Calculated properties

ZrNb2Fe4Si (R3m), (10-11) surface
functional: PBEsol
specific surface energy: 2.8 J m⁻²

(104)-oriented SmCrCoSi<sub>2</sub> surface (#129)
functional: r²SCAN
specific surface energy: 1.8 J m⁻²

(021)-oriented Sr<sub>2</sub>Ge<sub>3</sub>O<sub>8</sub> surface (#12)
functional: r²SCAN
specific surface energy: 0.7 J m⁻²

TaMnCo2 (Fm-3m), (111) surface
functional: r²SCAN
specific surface energy: 3.0 J m⁻²